{"formula": "Cd2ZnS3", "sg": "#44", "case": "neutral vacant Cd site (VCd), 30 atoms per supercell", "xc": "vdW-DF-cx", "remark": "doubtful: the moment doesn't fit the electron count, so bands are partly filled on this k-mesh", "net μ_spin per cell [μB]": 1.186, "highest spin moment of any atom [μB]": 0.254}
{"formula": "InAlSbAs", "sg": "#156", "case": "neutral vacant In site (VIn) (next to 4 Sb), 36 atoms per supercell", "xc": "PBEsol+D3(BJ)", "remark": "doubtful", "net μ_spin per cell [μB]": 0.001, "highest spin moment of any atom [μB]": 0.000}
{"formula": "HfZr2TiO8", "sg": "#3", "case": "substitutional As impurity at the O site (AsO) (site 4 of 4), 12.5% As doping", "xc": "GGA-PBE", "remark": "doubtful", "net μ_spin per cell [μB]": 0.200, "highest spin moment of any atom [μB]": 0.043}
{"formula": "LaScNb2O8", "sg": "#82", "case": "neutral vacant Nb site (VNb) (site 1 of 2), 24 atoms per supercell", "xc": "GGA-PBE", "net μ_spin per cell [μB]": 5}
{"formula": "tin monocarbide", "sg": "#156", "case": "substitutional N impurity at the C site (NC) (site 1 of 5), 6.67% N doping", "xc": "GGA-PBE", "remark": "doubtful: the moment doesn't fit the electron count, so bands are partly filled on this k-mesh", "net μ_spin per cell [μB]": 0.575, "highest spin moment of any atom [μB]": 0.044}
{"formula": "ordered Mg0.25Zn0.75O", "sg": "#221", "case": "neutral vacant Zn site (VZn), 32 atoms per supercell", "xc": "GGA-PBE", "remark": "doubtful: the moment doesn't fit the electron count, so bands are partly filled on this k-mesh", "net μ_spin per cell [μB]": 1.898, "highest spin moment of any atom [μB]": 0.141}
{"formula": "Li6SbBi", "sg": "#166", "case": "substitutional Mg impurity at the Li site (MgLi) (next to 1 Bi, 10 Li and 3 Sb), -0.5% equibiaxial strain in (0001) ∥ cubic {111}, replacing 1 in every 24", "xc": "HSE", "remark": "doubtful", "net μ_spin per cell [μB]": 0.250, "highest spin moment of any atom [μB]": 0.013}
{"formula": "β-trisilicon tetranitride", "case": "substitutional C impurity at the N site (CN) (site 2 of 2), 1/16 substitution", "xc": "GGA-PBEsol", "net μ_spin per cell [μB]": 1, "highest spin moment of any atom [μB]": 0.227}
{"formula": "In4P2AsSb", "sg": "#160", "case": "substitutional Ge impurity at the In site (GeIn) (next to 3 P and 1 Sb), 1/16 substitution", "xc": "DFT-LDA", "remark": "doubtful", "net μ_spin per cell [μB]": 0.198, "highest spin moment of any atom [μB]": 0.032}
{"formula": "Mg3NiF8", "sg": "#10", "case": "substitutional O impurity at the F site (OF) (site 2 of 4), 6.25% O doping", "xc": "GGA-PBEsol", "net μ_spin per cell [μB]": 5, "highest spin moment of any atom [μB]": 1.747}
{"formula": "caesium aluminium molybdate", "sg": "#164", "case": "neutral vacant Mo site (VMo), 36 atoms per supercell", "xc": "r²SCAN", "net μ_spin per cell [μB]": 6, "highest spin moment of any atom [μB]": 1.538}
{"formula": "Pt3PO4F3", "sg": "#146", "case": "substitutional N impurity at the O site (NO) (4-fold site), 25% N doping", "xc": "GGA-PBE", "net μ_spin per cell [μB]": 1, "highest spin moment of any atom [μB]": 0.169}